Calculated properties

OH-terminated amorphous SiO2 (4.1 OH nm⁻²), reaction O-[C6H12BO2]* + MoO2Cl2 → O-MoOCl2(O[C6H12BO2])* at a full inhibitor layer of pinacolborane (bound by HBpin + H* → BC6H12O2* + H2; 2.8 per nm²), 1.45 nm² cell, gas at 10 Pa; transition-state theory on ωB97M-V//r2SCAN+rVV10 (remark: not checked against measurements; an unconfirmed saddle; one patch of a glass that a learned potential made; the product can fall back, so it assumes a further step that takes 1 s; the reference layer relaxed to a lower form; the slab has a lower form; with estimated vibrations); log10 of the site-normalized net reaction rate in s⁻¹ at 250 °C, with competing channels neglected -13.2; log10 of the site-normalized net reaction rate in s⁻¹ at 400 °C, with competing channels neglected -13.3; log10 of the site-normalized net reaction rate in s⁻¹ at 550 °C, with competing channels neglected -13.3
amorphous Si3N4 with 4.3 NH2 and 4.3 NH per nm², reaction Mo(CO)6 → Mo(CO)5* + CO at a full inhibitor layer of acetic acid (bound by AcOH + NH2* → C2H3O2* + NH3; 4.3 per nm²), 1.16 nm² cell, gas at 10 Pa; transition-state theory on HSE06-D3(BJ)//r2SCAN+rVV10 (remark: not checked against measurements; its edge-sharing tetrahedra may be unusually reactive; one patch of a glass that a learned potential made; the slab has a lower form; with estimated vibrations); log10 of the site-normalized net reaction rate in s⁻¹ at 150 °C, with competing channels neglected -16.9; log10 of the site-normalized net reaction rate in s⁻¹ at 250 °C, with competing channels neglected -13.8; log10 of the site-normalized net reaction rate in s⁻¹ at 350 °C, with competing channels neglected -11.6